crystal, symmetry, case, method, remark, result
zero-bias junction of FE ZrO2(001) (Pca2_1) with Ta-terminated TaN(111) on both sides, -, "8 cation planes across the film, misfit taken up by straining the rock-salt TaN, abrupt single-domain approximation, P measured from cubic fluorite, planes indexed from the interface at the tail of P", r²SCAN+rVV10, not checked against measurements; an electrode reconstructed, mean cation Bader charge in cation plane 7 2.67 e; mean cation Bader charge in cation plane 8 2.14 e
free pair of neutral neon and aluminum atoms, -, "lowest state found, E(AB) − E(A) − E(B)", scalar-relativistic MP2, not checked against measurements; the basis may hold a barely bound electron too tightly, interaction energy (0.125 Å apart) 6874.0 eV
wurtzite AlN doped with 50% In on the cation sites, -, "unstressed, disorder represented by a single Al24In24N48 quasirandom cell", hybrid DFT (HSE06), this method missed its lab check, calculated band gap (counting any defect levels) 2.5 eV
"Mo (110), bare", -, "reaction MoOF4 → MoOF3* + F* at a full inhibitor layer of bis(dimethylamino)dimethylsilane (bound by SiMe2(NMe2)2 → SiC6H17N2* + ½ H2; 2.0 per nm²), less one molecule per cell,, 1.54 nm² of surface per supercell", r²SCAN+rVV10, -, reacting Mo-F distance at the transition state (shorter of two) 2.16 Å; reacting Mo-F distance at the transition state (longer of two) 2.28 Å; reacting Mo-Mo distance at the transition state 2.50 Å
PdGe, Pnma, "shear displacement by [100] across the (010) plane, interplanar spacing at the slip plane 1.78 Å, lattice parameters b < a < c", DFT (r2SCAN), not checked against measurements, unstable stacking fault energy (relaxed only along the normal) 1227 mJ/m²; fraction of the slip at the energy's maximum (relaxed only along the normal) 0.34; greatest restoring stress (relaxed only along the normal) 11.48 GPa
S replacing Al at the Σ9 (221) symmetric tilt boundary about [1-10] in CsCl-type NiAl, -, A = 0.74 nm² per solute, RPBE, not checked against measurements, segregation energy from a substitutional site in bulk NiAl (negative if bound) (most stable site) -1.36 eV
"fluorinated anatase TiO2(101), with 10.3 F per nm²", -, "reaction TiCl* + F* + SiCl4(g) → TiCl2* + SiFCl3(g) at a top Ti atom (originally bonded to 4 O and 2 F), 1.16 nm² cell", ωB97M-V//r²SCAN+rVV10, not checked against measurements; a state may be metastable, reaction energy of the ligand's uptake -0.16 eV
CH2CHCHCH2 on Rh(211), -, -, rev-vdW-DF2, this method missed its lab check on binding energies, harmonic free energy of adsorption at 10 Pa (200 °C) -1.57 eV; harmonic free energy of adsorption at 10 Pa (300 °C) -1.29 eV; harmonic free energy of adsorption at 10 Pa (400 °C) -1.03 eV